Computed values

Task: estimate the r²SCAN result for intermetallic TaVPd$_{4}$ (space group Pmmm).
Answer: T$_{N}$ 445 K, maximum magnon propagation speed 100 km s⁻¹ and magnon velocity (minimum) 58 km s⁻¹